DFT results

## wurtzite ZnS, 180° domain wall, (31-40) wall plane, an IDB* with a kink every 3½ cells, whose step moves those kinks
LDA on r2SCAN+rVV10 geometries results
remark: not checked against measurements
wall energy: 199.9 mJ/m²
barrier for the whole wall to move one step: 72.2 mJ/m²

## amorphous In-Zn mixed oxide with a molar In-to-Zn ratio of 1:1, O atom (bonded to 3 In and 1 Zn; 3.78 Å from the defect) at an O vacancy holding one H (charge +1; as H on metal; the missing O was bonded to 1 In and 3 Zn; nearest metals Zn at 1.9 Å, In at 1.9 Å, Zn at 2.1 Å, Zn at 2.6 Å and Zn at 3.3 Å)
r2SCAN results
remark: such values missed their lab check; a learned potential made the glass
quadrupole coupling C_Q of ¹⁷O: 2.75 MHz
field-gradient asymmetry η: 0.73

## gaseous MnCl(CO)2, name: dicarbonylchloromanganese
ωB97M-V without VV10//ωB97X-D3(BJ) results
remark: not checked against measurements
mean static electronic polarizability: 12.8 Å³

## LaRu2P2 [I4/mmm], r2SCAN structure
LAK + Boltzmann transport with a constant relaxation time results
remark: the same calculation in r2SCAN missed its lab check on Hall coefficients for a constant mean free path
ordinary weak-field Hall coefficient at 295 K (negative if electron-like) (field along a): 2.08 ×10⁻¹⁰ m³/C
ordinary weak-field Hall coefficient at 295 K (negative if electron-like) (field along c): -4.59 ×10⁻¹⁰ m³/C
ordinary weak-field Hall coefficient at 295 K (negative if electron-like) (averaged over directions): -0.144 ×10⁻¹⁰ m³/C

## Co + W system (two neutral atoms in free space), lowest electronic state found, relative to the separate atoms
scalar-relativistic LDA results
remark: not checked against measurements
interaction energy (0.7 Å apart): 693.2 eV
interaction energy (0.8 Å apart): 382.2 eV
interaction energy (0.9 Å apart): 216.9 eV

## beta-silicon nitride, Ag at the Si position, net spin 4 μB at charge +1 and 3 μB at charge 0
r2SCAN results
remark: the spin is unsure; one charge would lose its carrier to a band; from an extrapolated curve; such barriers missed their lab check, and real ones can be far lower
classical capture barrier from the configuration-coordinate curves (hole capture at charge 0): 0.21 eV
Marcus capture barrier (hole capture at charge 0): 0.21 eV

## PdSi [Pnma], Pd-Si divacancy
r2SCAN + transition-state theory with r2SCAN vibrations results
remark: this method missed its lab check on diffusion in compounds; a lower path may exist
log10 of the defect's own diffusion coefficient in cm²/s at 300 °C (along c): -10.1

## SiH2 adsorbed on Ru(0001), with a full layer of H in fcc hollows, coverage 0.99 per nm², intact
r2SCAN+rVV10 results
remark: a bond of the surface opens
shortest bond from adsorbate Si to surface Ru: 2.35 Å
shortest bond from adsorbate Si to surface H: 1.66 Å
largest change in Si-H bond length on adsorption: -0.032 Å

## (101)-oriented alpha-cristobalite SiO2 with 4.9 Q3 Si-OH surface sites per nm², band of the O-H stretch of hydrogen-bonded OH bonded to Si (the higher in wavenumber of 2 such; one mode per cell) at the reacting site after the step O-H* + HfCp(NMe2)3 → O-Hf(C5H5)(NMe2)2* + HNMe2, 1.6 nm² cell
PBEsol results
remark: such values missed their lab check in r2SCAN+rVV10; the product may have lower forms
harmonic wavenumber: 3121 cm-1

## the transition state of the gas-phase reaction Al(CH3)3 + SiH3NHSiH3 → Al(N(SiH3)2)(CH3)2 + CH4, singlet path; second reactant: a molecular model of an imide bridge; surface modeled: silicon nitride
ωB97X-D3(BJ) results
magnitude of the imaginary frequency: 1452 cm-1
Al-H distance (additional bond between the two reactants): 1.78 Å
Al-H Mayer bond order (additional bond between the two reactants): 0.18
total Hirshfeld charge on the first reactant's atoms: 0.02 e

## a-InGaZnO4 (cooling rate 270 K/ps), O atom (bonded to 1 In and 3 Zn; 3.12 Å from the defect) at an O vacancy holding two H (charge +2; as one H on metal and a hydroxyl; the missing O was bonded to 3 Zn; nearest metals Zn at 1.8 Å, Zn at 2.2 Å, Zn at 2.5 Å, Zn at 3.2 Å and In at 3.7 Å)
r2SCAN results
remark: such values missed their lab check; a learned potential made the glass
quadrupole coupling C_Q of ¹⁷O: 0.49 MHz
field-gradient asymmetry η: 0.65

## hydroxylated m-ZrO2(-111) with 4.5 × 10¹⁴ bridging OH/cm², reaction O-H* + RuCpEt(CO)2 → O-RuEt(CO)2* + CpH (RuCpEt(CO)2 = dicarbonyl(cyclopentadienyl)(ethyl)ruthenium), 1.33 nm² cell, gas at 10 Pa
transition-state theory on ωB97M-V//r2SCAN+rVV10 results
remark: not checked against measurements
Arrhenius activation energy of desorption of the gaseous product (250 °C): 0.94 eV
log10 of the rate constant of desorption of the gaseous product in s⁻¹ (250 °C): 8.5